Computed values

Calculations on the gas-phase dissociative ionization e⁻ + CF2=C=CF2 → C3F3⁺ + F + 2 e⁻ (parent molecule: tetrafluoroallene) with B2GP-PLYP-D3(BJ)//ωB97X-D3(BJ) (remark: this method's mean absolute error is over its lab check's limit) yield a thermodynamic threshold energy at 0 K of 13.01 eV. Calculations on the gas-phase dissociative electron attachment e⁻ + Mo(NtBu)2H → Mo(NtBu)H⁻ + NtBu with PBE0-D3(BJ)//ωB97X-D3(BJ) (remark: not checked against measurements; a ground state's spin is unsure) yield a thermodynamic threshold energy at 0 K of 4.00 eV. Calculations on loss of neutral SiH<sub>3</sub> on electron ionization of gas-phase Al(SiH<sub>3</sub>) to leave Al⁺ and 2 free electrons with r2SCAN-D4//ωB97X-D3(BJ) (remark: not checked against measurements) yield a thermodynamic threshold energy at 0 K of 8.37 eV. Calculations on the gas-phase electron-impact dissociative ionization RuH<sub>2</sub>(CO)<sub>2</sub> + e⁻ → H⁺ + RuH(CO)<sub>2</sub> + 2e⁻ with PBE0-D3(BJ)//ωB97X-D3(BJ) (remark: not checked against measurements) yield a thermodynamic threshold energy at 0 K of 16.45 eV. With ωB97M-V//ωB97X-D3(BJ), we obtain for the dipolar dissociation (DD) channel e⁻ + SbHF → H⁻ + [SbF]⁺ + e⁻ (gas phase) (remark: not checked against measurements) a thermodynamic threshold energy at 0 K of 10.37 eV. Calculations on the gas-phase dissociative electron attachment e⁻ + SiH2(NCMe) → SiH2⁻ + MeCN (NCMe: acetonitrile) with ωB97M-V//ωB97X-D3(BJ) (remark: not checked against measurements) yield a thermodynamic threshold energy at 0 K of -0.13 eV. Calculations on the gas-phase dissociative electron attachment e⁻ + TiCpCl2 → TiCl2 + Cp⁻ with ωB97M-V//ωB97X-D3(BJ) (remark: not checked against measurements) yield a thermodynamic threshold energy at 0 K of 2.16 eV. With B2GP-PLYP-D3(BJ)//ωB97X-D3(BJ), we obtain for the gas-phase DEA reaction SiH<sub>3</sub>(NCO) + e⁻ → SiH<sub>2</sub>(NCO) + H⁻ (remark: not checked against measurements) a thermodynamic threshold energy at 0 K of 3.32 eV. Calculations on the gas-phase dissociative electron attachment e⁻ + SiMe(NMe2)2 → Si(NMe2)2 + CH3⁻ with ωB97M-V//ωB97X-D3(BJ) (remark: not checked against measurements) yield a thermodynamic threshold energy at 0 K of 1.59 eV. Calculations on the gas-phase dissociative electron attachment e⁻ + MoOCl(OEt) → MoO(OEt) + Cl⁻ with r2SCAN-D4//ωB97X-D3(BJ) (remark: not checked against measurements) yield a thermodynamic threshold energy at 0 K of 0.80 eV. With ωB97M-V//ωB97X-D3(BJ), we obtain for the gas-phase dissociative electron attachment e⁻ + NbO(OMe)2 → Nb(OMe)2⁻ + O (remark: not checked against measurements) a thermodynamic threshold energy at 0 K of 6.56 eV. With CCSD(T)//ωB97X-D3(BJ), we obtain for the gas-phase ion-pair formation e⁻ + Al(vinyl)3 → Al(vinyl)2⁺ + C2H3⁻ + e⁻ (remark: not checked against measurements) a thermodynamic threshold energy at 0 K of 9.61 eV. With ωB97M-V//ωB97X-D3(BJ), we obtain for the gas-phase DEA reaction ZrClBr<sub>3</sub> + e⁻ → ZrBr<sub>3</sub> + Cl⁻ (remark: not checked against measurements) a thermodynamic threshold energy at 0 K of 1.24 eV. Calculations on the gas-phase ion-pair formation e⁻ + Rh(EtCp)(C2H4) → Rh(C2H4)⁺ + EtCp⁻ + e⁻ with ωB97M-V//ωB97X-D3(BJ) (remark: not checked against measurements) yield a thermodynamic threshold energy at 0 K of 8.52 eV. With ωB97M-V//ωB97X-D3(BJ), we obtain for the F-loss channel forming MoF<sub>4</sub>(SH)⁻ in DEA to gaseous MoF<sub>5</sub>(SH) (remark: not checked against measurements) a thermodynamic threshold energy at 0 K of -0.19 eV. With CCSD(T)//ωB97X-D3(BJ), we obtain for NCl<sub>2</sub>⁺ formation from gas-phase NCl<sub>2</sub>Br (e⁻ + NCl<sub>2</sub>Br → NCl<sub>2</sub>⁺ + Br + 2e⁻) (remark: not checked against measurements) a thermodynamic threshold energy at 0 K of 11.04 eV. With ωB97M-V//ωB97X-D3(BJ), we obtain for the gas-phase dissociative ionization e⁻ + SiH3Cl → SiH3 + Cl⁺ + 2 e⁻ (remark: not checked against measurements) a thermodynamic threshold energy at 0 K of 17.69 eV. With PBE0-D3(BJ)//ωB97X-D3(BJ), we obtain for the gas-phase dissociative electron attachment e⁻ + Fe(PF3)3 → Fe(PF3)2⁻ + PF3 (remark: not checked against measurements) a thermodynamic threshold energy at 0 K of 0.01 eV. With B2GP-PLYP-D3(BJ)//ωB97X-D3(BJ), we obtain for the dipolar dissociation (DD) channel e⁻ + FeI(CO)<sub>3</sub> → I⁻ + [Fe(CO)<sub>3</sub>]⁺ + e⁻ (gas phase) (remark: not checked against measurements; a ground state's spin is unsure) a thermodynamic threshold energy at 0 K of 7.01 eV. With r2SCAN-D4//ωB97X-D3(BJ), we obtain for the dipolar dissociation (DD) channel e⁻ + NbOF<sub>2</sub> → O⁻ + [NbF<sub>2</sub>]⁺ + e⁻ (gas phase) (remark: not checked against measurements) a thermodynamic threshold energy at 0 K of 14.16 eV. Calculations on electron-attachment-induced CO loss from gas-phase FeF<sub>2</sub>(CO)<sub>2</sub> giving FeF<sub>2</sub>(CO)⁻ with ωB97M-V//ωB97X-D3(BJ) (remark: not checked against measurements; spin-contaminated) yield a thermodynamic threshold energy at 0 K of -1.05 eV. Calculations on the gas-phase dissociative electron attachment e⁻ + InMe(OSiMe3) → In(OSiMe3) + CH3⁻ with ωB97M-V//ωB97X-D3(BJ) (remark: not checked against measurements) yield a thermodynamic threshold energy at 0 K of 0.52 eV. Calculations on the gas-phase DEA reaction VBr<sub>4</sub> + e⁻ → VBr<sub>3</sub> + Br⁻ with ωB97M-V//ωB97X-D3(BJ) (remark: not checked against measurements; unsure, as CCSD(T) disagrees) yield a thermodynamic threshold energy at 0 K of -1.12 eV. With ωB97M-V//ωB97X-D3(BJ), we obtain for the gas-phase dissociative ionization e⁻ + SnCl2(NCMe) → SnCl(NCMe)⁺ + Cl + 2 e⁻ (NCMe: acetonitrile) (remark: not checked against measurements) a thermodynamic threshold energy at 0 K of 9.98 eV. Calculations on the Cl-loss channel forming RhCl2⁻ in DEA to gaseous RhCl3 with r2SCAN-D4//ωB97X-D3(BJ) (remark: not checked against measurements; a ground state's spin is unsure) yield a thermodynamic threshold energy at 0 K of -0.87 eV. Calculations on the gas-phase DEA reaction WHF<sub>2</sub> + e⁻ → WF<sub>2</sub> + H⁻ with B2GP-PLYP-D3(BJ)//ωB97X-D3(BJ) (remark: not checked against measurements; a ground state's spin is unsure) yield a thermodynamic threshold energy at 0 K of 1.93 eV. With r2SCAN-D4//ωB97X-D3(BJ), we obtain for the gas-phase ion-pair formation e⁻ + ReF6 → ReF5⁺ + F⁻ + e⁻ (remark: not checked against measurements) a thermodynamic threshold energy at 0 K of 11.04 eV. With ωB97M-V//ωB97X-D3(BJ), we obtain for H atom loss on electron ionization of gaseous RhH<sub>2</sub>Cl leaving a rearranged RhHCl⁺ cation and 2 free electrons (remark: not checked against measurements; unsure, as CCSD(T) disagrees; a species has a lower, rearranged form) a thermodynamic threshold energy at 0 K of 10.51 eV. Calculations on the gas-phase dissociative ionization e⁻ + CF2CFCF2 → CF2=C=CF2⁺ + F + 2 e⁻ (parent molecule: pentafluoroallyl radical) with PBE0-D3(BJ)//ωB97X-D3(BJ) (remark: not checked against measurements) yield a thermodynamic threshold energy at 0 K of 12.76 eV. Calculations on the O-loss channel forming WOBr<sub>2</sub>⁻ in DEA to gaseous WO<sub>2</sub>Br<sub>2</sub> with r2SCAN-D4//ωB97X-D3(BJ) (remark: not checked against measurements) yield a thermodynamic threshold energy at 0 K of 5.45 eV. With CCSD(T)//ωB97X-D3(BJ), we obtain for the gas-phase dissociative ionization e⁻ + GaH2(NHtBu) → GaH(NHtBu) + H⁺ + 2 e⁻ (remark: not checked against measurements) a thermodynamic threshold energy at 0 K of 17.09 eV. Calculations on dissociative ionization of gaseous AsClBr2 into AsBr2 + Cl⁺ + 2 e⁻ by electron impact with CCSD(T)//ωB97X-D3(BJ) (remark: not checked against measurements) yield a thermodynamic threshold energy at 0 K of 15.95 eV.